Simulation summary

formula, case, method, remark, net Rh growth per cycle (200 °C) [atoms/nm²]
"thermal ALD of Rh on Rh(111) from [RhCl(PF3)2]2, then chd", "doses: 10 Pa for 2 s then 100 Pa for 10 s, with 5 s purges, chd: 1,3-cyclohexadiene", a mean-field microkinetic model on optB88-vdW//rev-vdW-DF2 (worse than guessing on published processes), "this model missed its lab check; self-limited growth, with solid C favoured; not yet steady", 0.20